Simulation summary

crystal  system  method  remark  highest harmonic wavenumber of H [cm-1]  Bader charge of H [e]
V_O filled by one H in low-density amorphous InGaZnO4 (mass density 5.53 g/cm³)  charge -1, with H bonded to Ga at 1.57 Å, and 2.61 Å from the nearest O  r2SCAN meta-GGA  a learned potential made the glass; this method's wavenumbers just missed their lab check  1886  -0.42
O vacancy filled by one H in amorphous In-Ga-Zn oxide, In:Ga:Zn atomic ratio 1:4:1  charge +1, with H bonded to Ga at 1.71 Å, In at 1.87 Å, and 2.66 Å from the nearest O  r2SCAN meta-GGA  a learned potential made the glass; this method's wavenumbers just missed their lab check  1669  -0.47
H-occupied O vacancy in amorphous In-Zn oxide with In:Zn = 1:5  charge -1, with H bonded to Zn at 1.79 Å, Zn at 1.82 Å, Zn at 2.00 Å, and 2.69 Å from the nearest O  r2SCAN meta-GGA  a learned potential made the glass; this method's wavenumbers just missed their lab check  1151  -0.49
interstitial hydrogen in amorphous indium zinc oxide (In:Zn = 1:1)  charge -1, with H bonded to In at 1.81 Å, and 2.62 Å from the nearest O  r2SCAN meta-GGA  a learned potential made the glass; this method's wavenumbers just missed their lab check  1481  -0.43
H_O (one H on an O site) in amorphous Ga2O3  charge -1, with H bonded to Ga at 1.54 Å, and 2.45 Å from the nearest O  r2SCAN meta-GGA  a learned potential made the glass; this method's wavenumbers just missed their lab check  2025  -0.43
hydrogen interstitial defect in amorphous In-Ga-Zn oxide of metal composition In:Ga:Zn = 3:1:1  charge -1, with H bonded to Zn at 1.63 Å, Zn at 1.75 Å, and 2.43 Å from the nearest O  r2SCAN meta-GGA  a learned potential made the glass; this method's wavenumbers just missed their lab check  1539  -0.45
hydrogen interstitial defect in amorphous In-Ga-Zn oxide of metal composition In:Ga:Zn = 1:3:6  charge -1, with H bonded to Zn at 1.64 Å, Zn at 1.69 Å, and 2.43 Å from the nearest O  r2SCAN meta-GGA  a learned potential made the glass; this method's wavenumbers just missed their lab check  1657  -0.46
interstitial H in amorphous In-Ga-Sn-Zn oxide (In:Ga:Sn:Zn = 2:1:1:2)  charge -1, with H bonded to Zn at 1.61 Å, Zn at 1.67 Å, and 2.56 Å from the nearest O  r2SCAN meta-GGA  a learned potential made the glass; this method's wavenumbers just missed their lab check  1778  -0.42
O vacancy filled by one H in amorphous In-Ga-Zn oxide, In:Ga:Zn atomic ratio 1:2:1  charge +1, with H bonded to Ga at 1.65 Å, In at 1.84 Å, and 2.53 Å from the nearest O  r2SCAN meta-GGA  a learned potential made the glass; this method's wavenumbers just missed their lab check  1857  -0.46
H-occupied O vacancy in amorphous Ga-Zn oxide with Ga:Zn = 1:2  charge +1, with H bonded to Ga at 1.58 Å, Zn at 1.90 Å, and 2.54 Å from the nearest O  r2SCAN meta-GGA  a learned potential made the glass; this method's wavenumbers just missed their lab check  1866  -0.44
hydrogen interstitial defect in amorphous In-Ga-Zn oxide of metal composition In:Ga:Zn = 2:1:1  charge -1, with H bonded to Zn at 1.67 Å, In at 1.96 Å, and 2.43 Å from the nearest O  r2SCAN meta-GGA  a learned potential made the glass; this method's wavenumbers just missed their lab check  1450  -0.44
O vacancy filled by one H in amorphous In-Ga-Zn oxide, In:Ga:Zn atomic ratio 2:1:3  charge +1, with H bonded to Zn at 1.76 Å, In at 1.84 Å, and 2.79 Å from the nearest O  r2SCAN meta-GGA  a learned potential made the glass; this method's wavenumbers just missed their lab check  1638  -0.45